Computed values

interfacial N dangling bond backed by three Ga, with F added, in Al2O3/GaN(0001), at a depth of 1.3 Å in GaN, measured from interface 2 between its N face (000-1) and Al2O3 by DFT (r2SCAN) (remark: one site in one model; the site was built around H, so may be tight; a lower structure may be missing; not checked against measurements) => F binding energy (positive if bound) relative to interstitial F 5.1 Å into GaN, Fermi level at the GaN VBM 2.48 eV